Task: estimate the RPBE result for the (100) surface of Mn2Fe2Co in C2/m (17.2 Å film) (remark: doubtful: it includes the strain energy of another functional's geometry).
Answer: surface formation energy 2.53 J m-2

Task: estimate the HSE06@PBE result for a film, in (110) orientation, of CdO (thickness ≈ 14 Å, Mg substituted for the outermost Cd).
Answer: calculated direct gap E<sub>g</sub>,dir 1.478 eV

Task: estimate the vdW-DF-cx result for a sheet of Hf2TiSnS8 in Cm (2 layers) (remark: doubtful).
Answer: conduction band minimum below the vacuum level 5.93 eV

Task: estimate the PET-OMat-S (machine-learned potential) result for PtAu<sub>5</sub> in C2/m.
Answer: V/N 17.5 Å³ per atom

Q: What does LDA give for a (100)-oriented surface of MnVSi<sub>2</sub> in P2<sub>1</sub> (4.6 Å thick film) (remark: doubtful: it includes the strain energy of another functional's geometry)?
A: The surface formation energy is 2.32 J m-2.

Task: estimate the PET-MAD-S 1.6 (machine-learned potential) result for ThPd in Pnma.
Answer: lowest ω<sub>opt</sub>(Γ) (< 0 if imaginary) 38.12 1/cm

Q: What does RPBE+D3 give for CdZnCl4 in C2/m (remark: doubtful)?
A: The harmonic mean of the directional hole effective masses is 1.408 m_e.

Task: estimate the PBE result for Sn substituting for Sb in AuSb2 in Pa-3 (12.5% Sn).
Answer: electronic DOS in a window of about ±0.4 eV centered on the Fermi energy 0.429 states/eV per atom